DFT results

Q: What does LDA give for Ag2Te2Se in C2/m?
A: The density of states within about 0.2 eV of the Fermi energy is 0.538 states/eV per atom.

Task: estimate the GGA-PBEsol result for a neutral Mo vacancy in a sheet of WMo2O8 (33-atom cell) (remark: doubtful: a missing or small moment may come from starting with too little spin, or none).
Answer: electron work function 6.11 eV